| Crystal | Space group | Case | Method | Remark | Result |
|---|---|---|---|---|---|
| tetragonal Sr$_2$Zn$_7$In | P$\bar{4}$m2, no. 115 | neutral V$_{Zn}$ center (site 1 of 5), 30-site supercell | r2SCAN meta-GGA | - | mean outward shift of the defect site's first shell of neighbours -0.045 Å; largest shift of a host atom 0.195 Å |
| ZrPtSi | P63mc | Ni substituting for Pt, 1 in 12 | HSE06 hybrid DFT | - | density of states within about 0.4 eV of the Fermi level 0.194 states/eV per atom |
| tetragonal La$_2$CoPdC | P4/mmm, no. 123 | - | HSE06 hybrid DFT | - | computed band gap 0.00 eV |
| orthorhombic BeZnTe$_2$(0 1 0) | Pmc2$_1$, no. 26 | thickness t = 21.4 Å | DFT (PBEsol) | - | ionization potential 5.04 eV |
| monoclinic InGa$_2$AsSb$_2$ | Pm, no. 6 | neutral V$_{In}$ center (next to 1 As and 3 Sb), pure-element reservoirs, 24-atom supercell | r2SCAN meta-GGA | doubtful | formation energy 2.35 eV |
| orthorhombic ordered Hf$_{0.5}$Zr$_{0.5}$Ag | Cmm2, no. 35 | - | r2SCAN meta-GGA | - | lattice constant a 4.878 Å; lattice constant b 4.885 Å; lattice constant c 6.600 Å; density 10.25 g/cm³; mean distance to the nearest neighbour 2.892 Å; mean distance from Zr to its 14 nearest neighbours 3.178 Å |
| rhombohedral Sr$_3$BiO$_6$ | R$\bar{3}$, no. 148 | Sn$_{Bi}$ center (site 2 of 2), sublattice concentration 1/4 | rev-vdW-DF2 | - | substitution energy -0.13 eV |
| triclinic PdPtSe$_2$O$_6$ | P$\bar{1}$, no. 2 | - | HSE06 hybrid DFT | - | computed band gap 2.61 eV |
| Ca2MgRuO6 | C2/m | Li substituting for Mg, 1 in 4 | HSE06 hybrid DFT | doubtful: it includes the strain energy of another functional's geometry | substitution energy 3.60 eV |
| tetragonal Ca$_4$Mg | P$\bar{4}$2$_1$c, no. 114 | - | DFT (PBEsol) | - | elastic constant C33 26.61 GPa; elastic constant C44 4.94 GPa; Poisson's ratio (Hill average) 0.335; longitudinal speed of sound in a polycrystal 4.181 km/s; transverse speed of sound in a polycrystal 2.082 km/s; elastic Debye temperature 206.9 K |
| cubic ZnSn$_2$ | Fm$\bar{3}$m, no. 225 | - | HSE06 hybrid DFT | doubtful | density of states within about 0.4 eV of the Fermi level 0.269 states/eV per atom |
| rhombohedral tantalum(IV) sulfide | R$\bar{3}$m, no. 166 | Li$_{Ta}$ center, sublattice concentration 1/8 | rVV10 | - | substitution energy 0.85 eV |
| tetragonal La$_9$AlSn$_2$ | P4/mmm, no. 123 | Sb$_{Sn}$ center, sublattice concentration 1/4 | HSE06 hybrid DFT | - | substitution energy -0.56 eV |
| Si2C | I-4m2 | Bi substituting for Si (next to 4 C), 1 in 20 | PBEsol+SOC | - | density of states within about 0.4 eV of the Fermi level 0.249 states/eV per atom |
| orthorhombic ordered SnGe$_{0.5}$Si$_{1.5}$C | Pmm2, no. 25 | - | r2SCAN meta-GGA | - | computed band gap 0.00 eV |
| Mg6RhAg | C2/m | Zn substituting for Mg (13-fold site), 1 in 24 | PET-OMat-S (machine-learned potential) | - | substitution energy 0.16 eV |
| scheelite hafnium germanate | - | Ba$_{Hf}$ center, sublattice concentration 1/4 | mBJ | - | net spin moment of the cell 2 μB; largest spin moment on one atom 0.382 μB |
| trigonal Ru$_5$Co$_3$ | P3m1, no. 156 | - | PET-OMat-S (machine-learned potential) | - | volume 12.8 Å³ per atom |
| tetragonal SrRu$_2$SiP | I4mm, no. 107 | - | HSE06 hybrid DFT | - | density of states within about 0.4 eV of the Fermi level 0.351 states/eV per atom |
| rhombohedral ordered Mg$_{0.25}$Cd$_{0.5}$Hg$_{0.25}$Te | R3m, no. 160 | - | HSE06 hybrid DFT | - | formation energy -0.63 eV per atom |
| monoclinic Ti$_3$Si$_5$C$_8$ | Pm, no. 6 | neutral V$_{C}$ center (site 6 of 8), 32-site supercell | HISS | - | computed gap between filled and empty levels 0.099 eV; largest spin moment on one atom 0.387 μB |
| monoclinic CoVO$_4$(1 0 0) | C2/m, no. 12 | thickness t = 11.0 Å | PET-OMat-S (machine-learned potential) | - | surface energy 0.71 J/m² |
| cubic YU$_3$Bi$_4$ | Pm$\bar{3}$m, no. 221 | - | HSE06 hybrid DFT | - | formation energy -0.85 eV per atom |
| monoclinic HfTi$_5$N$_5$ | C2/m, no. 12 | - | DFT-LDA | doubtful: it includes the strain energy of another functional's geometry | formation energy -2.07 eV per atom |
| Hf2GaN | R-3m | (11-20) surface, 7.9 Å film | DFT (PBEsol) | - | surface energy 2.14 J/m² |
| monoclinic NbV$_5$ | P2/m, no. 10 | - | PBEsol+SOC | - | density of states within about 0.4 eV of the Fermi level 1.559 states/eV per atom |
| orthorhombic Sr$_2$PtH$_6$(1 1 0) | Cmce, no. 64 | thickness t = 5.1 Å | WC | doubtful: it includes the strain energy of another functional's geometry | surface energy 0.65 J/m² |
| hexagonal Mg$_6$CuGa$_2$ | P$\bar{6}$2m, no. 189 | neutral V$_{Mg}$ center (12-fold site), pure-element reservoirs, 27-atom supercell | r2SCAN meta-GGA | - | formation energy 1.06 eV |
| ScHf2N3 | P-3m1 | Zr substituting for Hf, 1 in 8 | SOGGA | - | density of states within about 0.4 eV of the Fermi level 0.269 states/eV per atom |
| tetragonal Ag$_4$TiTe$_4$ | I$\bar{4}$2m, no. 121 | - | r2SCAN meta-GGA | - | computed band gap 1.13 eV |
| tetragonal Fe$_4$CoNi$_{11}$ | P4/mmm, no. 123 | - | PET-OMat-S (machine-learned potential) | - | elastic constant C44 133.1 GPa; Poisson's ratio (Hill average) 0.255 |
| BeAg2SnSe4 | I-4 | (100) surface, 8.8 Å film | N12-SX | doubtful: it includes the strain energy of another functional's geometry | surface energy 0.54 J/m² |